MgLu2N [P63/mmc, No. 194], in the unit cell of MgSc2N; DFT-r2SCAN; electronic DOS in a window of about ±0.2 eV centered on the Fermi energy 0.884 states/eV per atom
RuCu2Al [F-43m]; LDA (VWN); electronic DOS in a window of about ±0.2 eV centered on the Fermi energy 0.380 states/eV per atom; avg. Fermi velocity vF 4.976 10⁵ m/s
Eu2Ag2Al [Immm, No. 71]; DFT-HSE06; electronic DOS in a window of about ±0.2 eV centered on the Fermi energy 0.465 states/eV per atom; spin polarization around the Fermi energy -6.17 %; maximum local spin moment 7.021 Bohr magnetons
ZrTa2VSi2 [Cm, No. 8]; r2SCAN+SOC; electronic DOS in a window of about ±0.2 eV centered on the Fermi energy 0.683 states/eV per atom
Mg5Zn [R32, No. 155]; HISS; electronic DOS in a window of about ±0.2 eV centered on the Fermi energy 0.295 states/eV per atom
Pt3Pd [I4/mmm, No. 139], (001) biaxial strain, ε = +1.5%; DFT-r2SCAN; electronic DOS in a window of about ±0.2 eV centered on the Fermi energy 1.690 states/eV per atom; avg. Fermi velocity vF 3.034 10⁵ m/s; energy difference ΔE with respect to the unstrained lattice 3.163 meV/atom; direction-averaged in-plane stress σip (positive for tension) 2.201 GPa
Ru6Ge2Si [P-6], on the lattice of Pd6Ge2Si; SOGGA; electronic DOS in a window of about ±0.2 eV centered on the Fermi energy 1.571 states/eV per atom
WTaGe2Si2 [Cm]; DFT-HSE06; electronic DOS in a window of about ±0.2 eV centered on the Fermi energy 0.204 states/eV per atom
GaY2BP4 [Pm, No. 6]; WC; electronic DOS in a window of about ±0.2 eV centered on the Fermi energy 0.190 states/eV per atom
Zn3Si [P63/mmc, No. 194]; DFT-r2SCAN; electronic DOS in a window of about ±0.2 eV centered on the Fermi energy 0.351 states/eV per atom
RuNiZn2 [P4/mmm], on the lattice of FeNiZn2; DFT-PBEsol; electronic DOS in a window of about ±0.2 eV centered on the Fermi energy 0.835 states/eV per atom; avg. Fermi velocity vF 3.693 10⁵ m/s
Ge2SiC [Pmm2, No. 25], (001)-plane biaxial strain: +3%, cell clamped out of plane; r2SCAN+D3(BJ)-ATM; electronic DOS in a window of about ±0.2 eV centered on the Fermi energy 0.204 states/eV per atom; avg. Fermi velocity vF 9.047 10⁵ m/s